- fourth transition state in the aqueous cleavage of the Si-Si bond of SiH2(OH)-Si(SiH3)2GeH3 (a cluster model of SiGe) by HF2⁻, 3 further explicit waters, etchant at 1 mol/L, associative path; at this point: H transfer: B3LYP-D4/C-PCM Si-Si bond distance (bond to the leaving group) 4.123 angstrom, imaginary frequency (absolute value) 1048 cm-1
- gas-phase silylation reaction SiH2Cl2 + Si2H6 → SiH3SiH2Cl + SiH3Cl: ωB97X-D3(BJ) Si-Si distance (new bond in the first product) 2.33 Å, Si-Si Mayer bond order (new bond in the first product) 0.94, Hirshfeld partial charge on Si at the reaction center of the first product 0.25 e, r_Si–Cl (new bond in product 2) 2.05 angstrom, Mayer bond order of the new Si-Cl bond in the second product 1.13, Hirshfeld charge of the silicon atom in the second product 0.34 e
- first transition state in the aqueous cleavage of the Si-Si bond of Si(OH)3-SiH3 (a cluster model of silicon) by F⁻, no further explicit waters, etchant at 1 mol/L, associative path; at this point: Si-F forms: B3LYP-D4/C-PCM Si-Si bond distance (bond to the leaving group) 2.334 angstrom, imaginary frequency (absolute value) 84 cm-1, forming Si–F bond distance 2.485 angstrom, angle between the incoming and leaving groups at the reaction center 75 deg
- first transition state in the aqueous cleavage of the Si-Si bond of Si(OH)-Si under the dimer of a nine-atom cage cut from Si(100) and capped with H (a cluster model of silicon) by HF2⁻, 3 further explicit waters, etchant at 1 mol/L, associative path; at this point: Si-F forms and 2 H transfers: B3LYP-D4/C-PCM Si-Si bond distance (bond to the leaving group) 2.356 angstrom, imaginary frequency (absolute value) 130 cm-1, forming Si–F bond distance 2.163 angstrom, angle between the incoming and leaving groups at the reaction center 82 deg